When the Re_Ga defect in wurtzite gallium nitride is calculated with G0W0@r2SCAN + r2SCAN relaxation energies (remark: spin-orbit coupling matters here, and is left out; less sure for a partly filled d or f shell; a charge may not be stable; an unsure finite-size correction; the host's gap may be too narrow; not converged with the cell's size; not checked against measurements), the transition level (4+/3+) above Ev is 0.22 eV.
When gaseous InCl2(NSi2H6) (NSi2H6: disilylamido) is calculated with PBE0-D3(BJ), the electric dipole moment is 1.41 D, the highest occupied molecular orbital eigenvalue, ε_HOMO is -7.99 eV, the computed ε_LUMO − ε_HOMO is 5.52 eV, the zero-point energy (ZPE) is 153.1 kJ/mol, the standard-state entropy at 298 K is 452 J/(mol K) and the harmonic vibrational frequency of the most intense IR band is 935 1/cm.
We ran r2SCAN meta-GGA on low-density amorphous InGaZnO4 (mass density 5.24 g/cm³) containing an F_i defect (at a site where it rests at charge -1 as a fluoride ion, with F bonded to Zn at 1.96 Å, In at 2.17 Å, Fermi level at the conduction band minimum, against ½F2) (remark: a learned potential made the glass; not checked against measurements; one site in one model) and found that its defect formation energy, q = -1 is -3.33 eV.
We ran HSE06 ΔSCF on r2SCAN+rVV10 geometries on a surface Mg atom (bonded to 5 O, and to F of the adsorbate; 0.1 Å above the adsorbate-free surface's top heavy atom; one of 4 alike) beside intact adsorbed WF6 on clean MgO(100) (coverage 0.71 per nm²) (remark: its lab check passed, but had no case like this; a bond of the surface opens) and found that its Mg 2p3/2 chemical shift referenced to the substrate's own Mg 2p3/2 line is 0.88 eV.
We ran RPBE//r2SCAN+rVV10 on the etch step *RhBr2 + *Br → RhBr3(g) (the Rh is an adatom, and takes Br from the terrace) on Rh(111) with its terrace covered by 1.0 Br per nm² (0.99 nm² cell) (remark: not checked against measurements; its electronic state is in doubt; r2SCAN+rVV10's magnetism here may be an artefact) and found that its energy of reaction forming the adsorbed product, lowest-energy structure found is 0.21 eV.
When HI adsorbate on a fluorinated m-HfO2(-111) slab, 18.3 F atoms/nm² (coverage 0.76 per nm², intact) is calculated with RPBE-D3//r2SCAN+rVV10 (remark: not checked against measurements; the surface is metastable, as it has a lower form; a bond of the surface opens), the adsorption energy E_ads (negative = exothermic) is -0.21 eV.
We ran optB88-vdW//rev-vdW-DF2 on the elementary step Mo(C2H4)Cl3* + * → MoCl3* + C2H4* on Mo(110) (remark: this method puts whole depositions too far uphill) and found that its reaction energy at infinite separation of the adsorbed species is 0.50 eV.
When the N PKA in silicon nitride (β-Si3N4 structure, off the threefold axes, bonded to 3 Si, 182-atom cell at 0 K, kicked about 3° off [0001], 34° from pointing at a bonded neighbour, on a line that passes 0.1 Å from the N atom 2.9 Å ahead, one trajectory after a recoil of 20.6 eV) is calculated with r2SCAN molecular dynamics, the potential energy relative to the perfect crystal at 26.78 fs is 15.63 eV, the potential energy relative to the perfect crystal at 40.1 fs is 16.65 eV, the potential energy relative to the perfect crystal at 57.73 fs is 16.08 eV, the potential energy relative to the perfect crystal at 88.48 fs is 13.93 eV, the potential energy relative to the perfect crystal at 130.59 fs is 11.89 eV and the potential energy relative to the perfect crystal at 196.66 fs is 11.94 eV.
When an O atom (neighbours Ga at 1.82 Å (which has 4 O), Ga at 1.84 Å (5 O), Ga at 1.85 Å (4 O)) in amorphous Ga2O3 (defect-free, quenched sample 1, 1 eV broadening, energy scale calibrated to ZnO's measured peak) is calculated with r2SCAN with a full core hole (remark: not checked against measurements; a learned potential made the glass), the X-ray absorption cross-section σ at O K-edge peak 1 of 2 is 1.32 Mb and the maximum cross-section σ_max of O K-edge absorption peak 2 of 2 is 0.36 Mb.
We ran PBEsol ΔSCF on r2SCAN+rVV10 geometries on a C atom (in C4H11O2Si; bonded to 3 H and O) of the adsorbed product of the step O-Si(nPr)(OMe)2* + H2O → O-Si(nPr)(OH)(OMe)* + MeOH (earlier: Si(nPr)(OMe)3 binds at O-H and loses OMe as MeOH) on α-cristobalite SiO2(101) with 4.9 single silanols per nm² (coverage 0.61 per nm²) (remark: not checked against measurements; the product may have lower forms) and found that its core-level C 1s binding-energy shift (relative to C bonded to 3 H and O in gaseous Si(nPr)(OMe)3) is -0.25 eV.
When a C atom (bonded to 3 H and Zr; one of 2 alike) of gaseous bis(cyclopentadienyl)dimethylzirconium (ZrCp2Me2) (isolated molecule) is calculated with HSE06 ΔSCF on r2SCAN+rVV10 geometries (remark: its lab check passed, but lacked some of these elements), the C 1s BE (vs. E_vac, one-point calibration to experiment) is 288.39 eV and the ΔBE(C 1s) vs. gas-phase CH4 (reference C bonded to 4 H) is -2.45 eV.
We ran ωB97M-V//ωB97X-D3(BJ) on the gas-phase dissociation TiCpF → TiCp + F (remark: not checked against measurements; a ground state's spin is unsure) and found that its ΔE_diss(0 K) is 6.75 eV.
We ran HSE06 hybrid DFT on wurtzite GaN with Sr on 8.33% of the cation sites and Ti on 8.33% of the cation sites (stress-free, one quasi-random Ga40Sr4Ti4N48 cell) (remark: the same calculation in r2SCAN+rVV10 missed its lab check) and found that its ε∞,⊥ is 5.46 and its high-frequency dielectric constant parallel to the c axis is 5.66.
When an extra Na atom in amorphous Ta2O5 (charge +1, Fermi level at mid-gap, mean over cells' lowest sites) is calculated with r2SCAN+rVV10 on r2SCAN geometries (remark: not checked against measurements; a learned potential made the glass), the E_sol vs. bulk Na is -3.25 eV and the solution energy (atomic Na reference) is -4.38 eV.
We ran DFT (PBEsol) on oxygen-deficient Al-doped rutile TiO2 (2 Ti-site Al and 1 O vacancy in 16 f.u.) (lowest arrangement found, (001) film at -1% biaxial strain, space group Cm, the ideal rutile cell's axes a ≤ b) (remark: the same calculation in PBEsol on the r2SCAN+rVV10 structure missed its lab check; the rutile cell can't hold a distortion that may lower it) and found that its electronic dielectric constant along a is 6.26, its ε∞ along b is 6.26 and its high-frequency dielectric constant along c is 7.62.
When RuO4 adsorbed on a full inhibitor layer of butylamine (bound by BuNH2 → C4H10N* + ½ H2; 2.5 per nm²), less one molecule per cell, on bare Ru(0001) slab (1.57 nm² cell) is calculated with transition-state theory on r2SCAN+rVV10 (remark: not checked against measurements; a better pose may have been missed; the adsorbed precursor has a lower state, perhaps behind a barrier; with estimated vibrations), the Arrhenius activation energy Ea,des for desorption of the intact molecule, T = 250 °C is 5.03 eV, the log10 of the attempt frequency for molecular desorption in s⁻¹ at 250 °C is 17.7, the log10 of the rate coefficient for molecular desorption in s⁻¹ at 150 °C is -42.2, the log10 of the rate coefficient for molecular desorption in s⁻¹ at 250 °C is -30.7 and the log10 of the rate coefficient for molecular desorption in s⁻¹ at 350 °C is -23.0.